Computed values

We ran r²SCAN on a (100)-oriented surface of CoCuAl intermetallic in P21/m, no. 11 (3.8 Å thin film) and found that its density of states within about 0.2 eV of the Fermi level is 0.552 states/eV per atom, its spin polarisation near the Fermi level is -15.70 % and its largest spin moment on one atom is 1.808 μB.
We ran PBEsol on a (10-10)-oriented surface of Ti6Ga2As (titanium gallium arsenide) in P-62m, no. 189 (18.1 Å thin film) and found that its work function is 4.12 eV.
When a sheet of InSbO3 in R-3, no. 148 (thickness of 3 layers) is calculated with r2SCAN+D3(BJ), the electron affinity is 2.20 eV.
We ran HSE06 on the (100) surface of YNiCu in Pmma (10.0 Å film) and found that its work function is 3.46 eV.
We ran LDA on a (110)-oriented surface of MgZrZn2 intermetallic in P4/mmm, no. 123 (8.7 Å thin film) and found that its density of states within about 0.2 eV of the Fermi level is 0.669 states/eV per atom.
We ran r²SCAN on a (100) film of SrRhZn intermetallic (ca. 9 Å thick, in the ordered crystal's own setting, outermost Rh sites occupied by Ru) (remark: doubtful) and found that its work function is 2.17 eV.
When Cr17SiAl9 in I4mm, no. 107 is calculated with HSE06, the density of states within about 0.4 eV of the Fermi level is 0.465 states/eV per atom.
When a sheet of tin(II) monofluorophosphate (SnPO3F) in P21/c, no. 14 (thickness of 2 layers) is calculated with rVV10, the electron affinity is 3.40 eV.